Calculated properties

1. Hf2TiS6 (C2/m), sheet, 1 layer: PET-MAD-S 1.6+D3(BJ) (machine-learned potential) enthalpy of formation -1.70 eV per atom
2. wurtzite InAs (P6₃mc), (10-10) surface, 14.9 Å thick film: RPBE (remark: doubtful: it includes the strain energy of another functional's geometry) surface energy per unit area 0.33 J/m2; vs lab value: InAs (F-43m): surface energy 0.43 J/m² (single crystal, (110) face, indentation)
3. fcc La, (110) surface, 10.9 Å thick film: DFT-PBEsol surface energy per unit area 0.92 J/m2
4. Fe2SbAsS2 (Pc), (010) surface, 11.6 Å film: DFT-PBE (remark: doubtful) CBM depth below vacuum 4.54 eV
5. Li₄NI (R-3m), V_I[0], supercell size: 24 atoms: DFT (LDA) calculated E_LUMO − E_HOMO 0.000 eV
6. MoPAs (Cmc2₁): DFT-PBE lattice parameter a 3.205 Å, length of lattice vector b 11.56 Å, c-axis lattice parameter 5.176 Å, mass density 6.993 g/cm^3, mean distance to the closest neighbouring atom 2.372 Å, separation of the closest pair of atoms 2.316 Å
7. Ti6AlSiC4 (P-6m2), B substituting for C (site 1 of 2), 1 in 16: DFT-r2SCAN lattice parameter a 3.076 Å, c-axis lattice parameter 18.17 Å, doped-site bond distance d_avg, averaged over the 6 nearest neighbours 2.177 Å, ΔV_atom/V_atom 0.630 %
8. SnSi₂Ge₃ (Cm), Sb_Ge (site 6 of 6), site fraction 1/18: r2SCAN+rVV10 substitutional energy 0.94 eV
9. ordered Sc₀.₂₅In₀.₂₅Al₀.₅N (Pm): DFT-PBEsol me* 0.26 m_e
10. α-AuTi, Zr_Ti, site fraction 1/16: DFT-r2SCAN density of states N(E) averaged over approximately EF ± 0.4 eV 0.549 states/eV per atom
11. rock salt ScSb (Fm-3m): DFT-PBE density of states N(E) averaged over approximately EF ± 0.2 eV 0.180 states/eV per atom, ⟨vF⟩ 6.666 10⁵ m/s
12. zinc-blende GaN (F-43m), Si substituting for Ga, 1 in 16: PBE+D3(BJ) (remark: doubtful: it includes the strain energy of another functional's geometry) substitutional energy -0.35 eV
13. Sr₂Zr₂Ir₄Ga intermetallic (C2/m): PET-OMat-S (machine-learned potential) enthalpy of formation -0.48 eV per atom
14. ordered NiPS₁.₅Te₁.₅ (Cm), atomically thin sheet, thickness of 2 layers: rev-vdW-DF2 density of states N(E) averaged over approximately EF ± 0.2 eV 0.412 states/eV per atom
15. L12 Ni₃Fe (Pm-3m): DFT-PBEsol magnetic moment per atom 1.19 Bohr magnetons per atom; vs lab value: saturation moment per atom 1.22 μB (single crystal, 300 K, atomically ordered, volume magnetization)
16. Ga3AlN3As (P3m1): DFT-PBE density of states N(E) averaged over approximately EF ± 0.4 eV 0.136 states/eV per atom